At the G0W0@ωB97X-D3(BJ)//ωB97X-D3(BJ) level, gaseous Mg(EtCp)(NH2) (name: amido(ethylcyclopentadienyl)magnesium) (remark: not checked against measurements) shows a binding energy of occupied level 20 (counted from the highest, with levels of like energy grouped) of 26.9 eV.